Calculated properties

PET-MAD-S 1.6 (machine-learned potential) predicts that Rb₂PdHg₂Cl₈ [No. 12] (+0.75% shear strain between [010] and [001]) has a strain energy per atom of 0.026 meV atom⁻¹ and a shear stress component of 0.032 GPa.
DFT (LDA) predicts that B1 LiF (+1.6% biaxial strain in the (110) plane, other dimensions held) has a strain energy per atom of 1.621 meV atom⁻¹ and an average in-plane stress (tensile positive) of 3.159 GPa.
DFT (PBEsol) predicts that Pb₇Sn₃ [No. 12] (+2% biaxial strain in the (001) plane) (remark: doubtful) has a strain energy per atom of 5.851 meV atom⁻¹.
DFT (r2SCAN) gives Ba₂Ag₂S₂Se [No. 12] (+1.5% biaxial strain in the (001) plane) a strain energy per atom of 3.578 meV atom⁻¹ and an average in-plane stress (tensile positive) of 1.312 GPa.
GFN1-xTB (tight binding) gives Ge₃Si₇ [No. 160] (-0.75% biaxial strain in the (0001) plane) a strain energy per atom of 1.369 meV atom⁻¹ and an average in-plane stress (tensile positive) of -1.303 GPa.
DFT (PBEsol) gives CsIrTe₂ [No. 166] (+0.75% uniaxial strain along [0001]) a strain energy per atom of 0.240 meV atom⁻¹ and a σ_uniaxial (tensile > 0) of 0.343 GPa.
DFT (PBEsol) gives β-cristobalite-type GeO₂ [No. 122] (+2.4% uniaxial strain along [001]) a strain energy per atom of 0.820 meV atom⁻¹ and a σ_uniaxial (tensile > 0) of 0.732 GPa.
DFT (r2SCAN) gives In₃GaAlSb₅ [No. 160] (+1.5% shear strain between [0001] and [1-100]) a strain energy per atom of 0.521 meV atom⁻¹ and a shear stress component of 0.339 GPa.
PET-MAD-S 1.6 (machine-learned potential) gives CsCl-type FeSi (+1% biaxial strain in the (111) plane) a strain energy per atom of 3.053 meV atom⁻¹ and an average in-plane stress (tensile positive) of 4.780 GPa.
DFT (r2SCAN) predicts that SiN₂ [No. 205] (-2.4% biaxial strain in the (001) plane) has a strain energy per atom of 24.49 meV atom⁻¹ and an average in-plane stress (tensile positive) of -23.66 GPa.
PET-OMat-S+D3(BJ) (machine-learned potential) gives orthorhombic BaTiO₃ (+3.38% shear strain between [100] and [001]) a strain energy per atom of 4.106 meV atom⁻¹ and a shear stress component of 3.294 GPa.
Stillinger-Weber (force field) predicts that Cd₅Hg₃S₈ [No. 156] (-1% biaxial strain in the (0001) plane) has a strain energy per atom of 2.007 meV atom⁻¹ and an average in-plane stress (tensile positive) of -1.317 GPa.
PET-OMat-S (machine-learned potential) gives InNbO4 [Pnc2] (+2.4% biaxial strain in the (001) plane, other dimensions held) a strain energy per atom of 15.70 meV atom⁻¹ and an average in-plane stress (tensile positive) of 7.797 GPa.
DFT (r2SCAN) predicts that In4GaP5 [I-4] (-1.5% uniaxial strain along [100]) has a strain energy per atom of 1.308 meV atom⁻¹ and a σ_uniaxial (tensile > 0) of -1.122 GPa.
hybrid DFT (HSE06) gives CaScCu₂Pb₂ [No. 164] (+1% biaxial strain in the (0001) plane) (remark: doubtful) a strain energy per atom of 1.991 meV atom⁻¹.
DFT (PBEsol) predicts that InAl₂P₃ [No. 156] (+0.5% biaxial strain in the (0001) plane) has a strain energy per atom of 0.535 meV atom⁻¹ and an average in-plane stress (tensile positive) of 0.826 GPa.
DFT (r2SCAN) gives In3AlAs4 [P3m1] (-0.75% biaxial strain in the (0001) plane) a strain energy per atom of 1.279 meV atom⁻¹ and an average in-plane stress (tensile positive) of -1.025 GPa.
MACE-MPA-0 (machine-learned potential) gives MnZn₂CoSe₄ [No. 111] (+1.5% uniaxial strain along [001]) (remark: doubtful: it relaxed to a cell whose proportions differ from the given one's by over 8%) a strain energy per atom of 0.445 meV atom⁻¹ and a σ_uniaxial (tensile > 0) of 0.408 GPa.
hybrid DFT (HSE06) gives AgCuZnGeTe4 [I-4] (-1.5% biaxial strain in the (001) plane) a strain energy per atom of 2.528 meV atom⁻¹ and an average in-plane stress (tensile positive) of -0.934 GPa.
MACE-MPA-0+D3(BJ) (machine-learned potential) predicts that CaAgSeCl [R-3m] (+1.5% biaxial strain in the (0001) plane) has a strain energy per atom of 2.134 meV atom⁻¹ and an average in-plane stress (tensile positive) of 0.917 GPa.
DFT (r2SCAN) predicts that InGa₂P₃ [No. 119] (+2.4% biaxial strain in the (001) plane) has a strain energy per atom of 9.337 meV atom⁻¹ and an average in-plane stress (tensile positive) of 2.821 GPa.
CHGNet 0.3.0+D3(BJ) (machine-learned potential) predicts that YInO3 [Pnma] (+3% biaxial strain in the (001) plane) has a strain energy per atom of 13.13 meV atom⁻¹ and an average in-plane stress (tensile positive) of 5.216 GPa.
DFT (r2SCAN) gives TiRuFeGe [F-43m] (+3% uniaxial strain along [001]) a strain energy per atom of 11.24 meV atom⁻¹ and a σ_uniaxial (tensile > 0) of 9.105 GPa.
optB88-vdW gives rutile SnO₂ [No. 136] (+2.4% uniaxial strain along [100], other dimensions held) a strain energy per atom of 4.419 meV atom⁻¹ and a σ_uniaxial (tensile > 0) of 4.524 GPa.